DFT results

We ran scalar-relativistic Hartree-Fock on the He + Re system (two neutral atoms in free space) (lowest electronic state found, relative to the separate atoms) (remark: not checked against measurements; lacks spin-orbit coupling, which matters here) and found that its pair interaction energy at an interatomic distance of 1.2 Å is 10.38 eV, its pair interaction energy at an interatomic distance of 1.3 Å is 7.454 eV, its pair interaction energy at an interatomic distance of 1.4 Å is 5.313 eV, its pair interaction energy at an interatomic distance of 1.5 Å is 3.883 eV, its pair interaction energy at an interatomic distance of 1.6 Å is 2.929 eV and its pair interaction energy at an interatomic distance of 1.8 Å is 1.798 eV.
We ran scalar-relativistic ωB97M-V on the Nb + Pt system (two neutral atoms in free space) (lowest electronic state found, relative to the separate atoms) (remark: not checked against measurements) and found that its pair interaction energy at an interatomic distance of 0.35 Å is 10709.6 eV, its pair interaction energy at an interatomic distance of 0.4 Å is 7358.9 eV, its pair interaction energy at an interatomic distance of 0.45 Å is 5137.6 eV, its pair interaction energy at an interatomic distance of 0.5 Å is 3638.0 eV, its pair interaction energy at an interatomic distance of 0.6 Å is 1964.3 eV and its pair interaction energy at an interatomic distance of 0.7 Å is 1136.3 eV.
We ran scalar-relativistic PBE0 on an isolated pair of neutral B and Rb atoms (lowest electronic state found, relative to the separate atoms) (remark: not checked against measurements) and found that its pair interaction energy at an interatomic distance of 0.125 Å is 8774.8 eV, its pair interaction energy at an interatomic distance of 0.15 Å is 6332.1 eV, its pair interaction energy at an interatomic distance of 0.2 Å is 3649.8 eV, its pair interaction energy at an interatomic distance of 0.25 Å is 2344.9 eV, its pair interaction energy at an interatomic distance of 0.3 Å is 1617.1 eV and its pair interaction energy at an interatomic distance of 0.35 Å is 1137.6 eV.
When an isolated pair of neutral Zn and Bi atoms (lowest electronic state found, relative to the separate atoms) is calculated with scalar-relativistic LDA (remark: not checked against measurements), the pair interaction energy at an interatomic distance of 0.8 Å is 541.5 eV, the pair interaction energy at an interatomic distance of 0.9 Å is 333.4 eV and the pair interaction energy at an interatomic distance of 1 Å is 206.8 eV.
We ran scalar-relativistic r2SCAN on the Si + La system (two neutral atoms in free space) (lowest electronic state found, relative to the separate atoms) (remark: not checked against measurements) and found that its pair interaction energy at an interatomic distance of 0.25 Å is 8256.6 eV, its pair interaction energy at an interatomic distance of 0.3 Å is 5484.5 eV, its pair interaction energy at an interatomic distance of 0.35 Å is 3724.0 eV, its pair interaction energy at an interatomic distance of 0.4 Å is 2596.6 eV, its pair interaction energy at an interatomic distance of 0.45 Å is 1875.5 eV and its pair interaction energy at an interatomic distance of 0.5 Å is 1398.9 eV.
We ran scalar-relativistic MP2 on an isolated pair of neutral Se and Y atoms (lowest electronic state found, relative to the separate atoms) (remark: not checked against measurements) and found that its pair interaction energy at an interatomic distance of 0.4 Å is 3950.0 eV, its pair interaction energy at an interatomic distance of 0.45 Å is 2838.1 eV, its pair interaction energy at an interatomic distance of 0.6 Å is 1134.8 eV, its pair interaction energy at an interatomic distance of 0.7 Å is 646.3 eV, its pair interaction energy at an interatomic distance of 0.8 Å is 396.6 eV and its pair interaction energy at an interatomic distance of 0.9 Å is 256.1 eV.
We ran scalar-relativistic PBE0 on the Mo + Cd system (two neutral atoms in free space) (lowest electronic state found, relative to the separate atoms) (remark: not checked against measurements) and found that its pair interaction energy at an interatomic distance of 2.4 Å is 0.529 eV, its pair interaction energy at an interatomic distance of 2.6 Å is -0.045 eV and its pair interaction energy at an interatomic distance of 2.8 Å is -0.263 eV.
We ran scalar-relativistic CCSD(T) on the Sn + Pb system (two neutral atoms in free space) (lowest electronic state found, relative to the separate atoms) (remark: not checked against measurements; lacks spin-orbit coupling, which matters here) and found that its pair interaction energy at an interatomic distance of 1.2 Å is 146.2 eV, its pair interaction energy at an interatomic distance of 1.3 Å is 93.93 eV, its pair interaction energy at an interatomic distance of 1.4 Å is 60.62 eV, its pair interaction energy at an interatomic distance of 1.5 Å is 39.16 eV, its pair interaction energy at an interatomic distance of 1.6 Å is 25.16 eV and its pair interaction energy at an interatomic distance of 1.8 Å is 9.807 eV.
We ran scalar-relativistic r2SCAN on the Ru + Pt system (two neutral atoms in free space) (lowest electronic state found, relative to the separate atoms) (remark: not checked against measurements; lacks spin-orbit coupling, which matters here) and found that its pair interaction energy at an interatomic distance of 1.8 Å is 0.883 eV, its pair interaction energy at an interatomic distance of 2 Å is -2.782 eV and its pair interaction energy at an interatomic distance of 2.2 Å is -3.774 eV.
When the O + Pb system (two neutral atoms in free space) (lowest electronic state found, relative to the separate atoms) is calculated with scalar-relativistic Hartree-Fock (remark: not checked against measurements), the pair interaction energy at an interatomic distance of 0.2 Å is 10302.1 eV, the pair interaction energy at an interatomic distance of 0.25 Å is 6412.7 eV, the pair interaction energy at an interatomic distance of 0.3 Å is 4149.3 eV, the pair interaction energy at an interatomic distance of 0.35 Å is 2801.8 eV, the pair interaction energy at an interatomic distance of 0.4 Å is 1968.2 eV and the pair interaction energy at an interatomic distance of 0.45 Å is 1422.1 eV.
When an isolated pair of neutral Cu and Ag atoms (lowest electronic state found, relative to the separate atoms) is calculated with scalar-relativistic PBE0 (remark: not checked against measurements), the pair interaction energy at an interatomic distance of 1.3 Å is 37.09 eV, the pair interaction energy at an interatomic distance of 1.4 Å is 22.97 eV, the pair interaction energy at an interatomic distance of 1.5 Å is 13.88 eV, the pair interaction energy at an interatomic distance of 1.6 Å is 8.019 eV, the pair interaction energy at an interatomic distance of 1.8 Å is 1.831 eV and the pair interaction energy at an interatomic distance of 2 Å is -0.649 eV.
When the Sb + Ir system (two neutral atoms in free space) (lowest electronic state found, relative to the separate atoms) is calculated with scalar-relativistic PBE0 (remark: not checked against measurements; lacks spin-orbit coupling, which matters here), the pair interaction energy at an interatomic distance of 1.8 Å is 4.505 eV, the pair interaction energy at an interatomic distance of 2 Å is -0.990 eV and the pair interaction energy at an interatomic distance of 2.2 Å is -2.562 eV.
We ran scalar-relativistic LDA on the Pd + Re system (two neutral atoms in free space) (lowest electronic state found, relative to the separate atoms) (remark: not checked against measurements) and found that its pair interaction energy at an interatomic distance of 0.4 Å is 7738.9 eV, its pair interaction energy at an interatomic distance of 0.45 Å is 5348.7 eV, its pair interaction energy at an interatomic distance of 0.5 Å is 3780.9 eV, its pair interaction energy at an interatomic distance of 0.6 Å is 2039.0 eV, its pair interaction energy at an interatomic distance of 0.7 Å is 1164.3 eV and its pair interaction energy at an interatomic distance of 0.8 Å is 675.6 eV.
We ran scalar-relativistic ωB97M-V on the F + Sr system (two neutral atoms in free space) (lowest electronic state found, relative to the separate atoms) (remark: not checked against measurements) and found that its pair interaction energy at an interatomic distance of 1 Å is 50.02 eV, its pair interaction energy at an interatomic distance of 1.1 Å is 30.28 eV, its pair interaction energy at an interatomic distance of 1.2 Å is 18.02 eV, its pair interaction energy at an interatomic distance of 1.3 Å is 9.938 eV, its pair interaction energy at an interatomic distance of 1.4 Å is 4.416 eV and its pair interaction energy at an interatomic distance of 1.5 Å is 0.626 eV.
When an isolated pair of neutral Ru and In atoms (lowest electronic state found, relative to the separate atoms) is calculated with scalar-relativistic Hartree-Fock (remark: not checked against measurements), the pair interaction energy at an interatomic distance of 2.4 Å is 0.427 eV.
We ran scalar-relativistic CCSD(T) on an isolated pair of neutral Ar and Zr atoms (lowest electronic state found, relative to the separate atoms) (remark: not checked against measurements) and found that its pair interaction energy at an interatomic distance of 0.35 Å is 3602.7 eV, its pair interaction energy at an interatomic distance of 0.4 Å is 2551.5 eV, its pair interaction energy at an interatomic distance of 0.45 Å is 1812.2 eV, its pair interaction energy at an interatomic distance of 0.5 Å is 1325.9 eV, its pair interaction energy at an interatomic distance of 0.6 Å is 772.9 eV and its pair interaction energy at an interatomic distance of 0.7 Å is 484.8 eV.